DFT results

- a free-standing (001) film of 12 cation layers cut from polar orthorhombic (Pca21) Hf0.5Zr0.5O2, polar axis c, Hf and Zr in alternate planes, with 1 × (F⁻ added on the positive face and O replaced by F on the negative face) per 26 Å² cell: r²SCAN+rVV10 (remark: not checked against measurements) specific surface energy (mean of both faces, relative to the crystal and free HF and H2O at 0 K) 1.3 J m-2, relative energy (references: monoclinic P21/c bulk, free HF and free H2O, 0 K) 215.0 meV per cation, parent-crystal ΔE vs. bulk monoclinic (P21/c) 39.3 meV per cation, E_vac(P+ face) − E_vac(P− face) -0.49 eV
- free-standing (110) slab of polar orthorhombic (Pca21) HfO2 with 6 cation layers, c as the polar axis, unpassivated: r²SCAN+rVV10 (remark: not checked against measurements) specific surface energy (mean of both faces) 2.1 J m-2, excess energy over the monoclinic bulk crystal (space group P21/c) 824.7 meV per cation, parent-crystal ΔE vs. bulk monoclinic (P21/c) 44.8 meV per cation, unsigned vacuum potential jump ΔV_vac between opposite faces 0.00 eV